Calculated properties

## Gd2RuAl3 (P63/mmc), 155Gd Mössbauer spectrum
DFT (r2SCAN) results
isomer shift against a source in SmPd3 (Gd): 0.26 mm/s
quadrupole coupling (Gd): 4.02 mm/s
field gradient Vzz (Gd): 9.13 ×10²¹ V/m²
field gradient's asymmetry (Gd): 0.00

## BrI2KSn (P21/m, monoclinic)
r²SCAN+rVV10 results
mean Bader charge (K): 0.85 e
mean Bader charge (Sn): 1.03 e
mean Bader charge (I): -0.61 e
mean Bader charge (Br): -0.66 e

## NbPt5Ti4 (P4/mmm, tetragonal)
DFT (r2SCAN) results
plasma frequency: 5.04 eV
rms Fermi velocity: 4.96 ×10⁵ m/s
resistivity times mean free path: 10.3 ×10⁻¹⁶ Ω m²
lowest plasma frequency: 4.58 eV
highest plasma frequency: 5.26 eV
resistivity times mean free path along best axis: 9.34 ×10⁻¹⁶ Ω m²

## As3GeSe4Y8 (R-3m, rhombohedral)
DFT (r2SCAN) results
interband ε2 (3 eV): 7.3
interband ε2 (5 eV): 7.9